First-principles data

| formula | symmetry | functional | average DOS within approximately ±0.2 eV of the Fermi level [states/eV per atom] | Drude plasma energy ħω_p averaged over directions [eV] | in-plane Drude plasma frequency [eV] | c-axis unscreened plasma energy [eV] | mean ρ$_{0}$ × λ over crystal directions [10⁻¹⁶ Ω m²] | resistivity–mean free path product in the basal plane [10⁻¹⁶ Ω m²] |
|---|---|---|---|---|---|---|---|---|
| tetragonal SnAlZn$_{2}$Ba | #107 | r2SCAN | 0.330 | 4.510 | 4.672 | 4.168 | 18.86 | 18.54 |